At the r2SCAN level, La2TiAu3Al4 (P-4m2) shows a computed electronic band gap of 0.00 eV.
At the r2SCAN level, IrAl4Ge (I4_1/amd) shows a computed electronic band gap of 0.00 eV.
According to HSE06, TaOsTe4 (Pmn2_1) has a computed electronic band gap of 0.00 eV.
According to HSE06, La2FeO5 (Pnma) has a computed electronic band gap of 0.78 eV.
According to r2SCAN, Fe3Pt4Ga (Pmmm) has a computed electronic band gap of 0.00 eV.
According to r2SCAN, HfRh (Immm) has a computed electronic band gap of 0.00 eV. In the lab, HfRh (phase not stated) shows a band gap of 0 eV (a metal, no gap).
According to r2SCAN+rVV10, C9H16N3O5P (P-1) has a computed electronic band gap of 3.41 eV.
According to HSE06, Mn7O12 (Im-3) has a computed electronic band gap of 0.00 eV.
At the r2SCAN+U level, RbCeCoO4 (P2_1/m) shows a computed electronic band gap of 1.88 eV.
At the HSE06 level, MnZrS4 (P2/m) shows a computed electronic band gap of 0.72 eV.
According to r2SCAN, RhSn4 (I4_1/acd) has a computed electronic band gap of 0.00 eV.
At the HSE06 level, C7H10Al3FNO12P3 (P-1) shows a computed electronic band gap of 5.19 eV.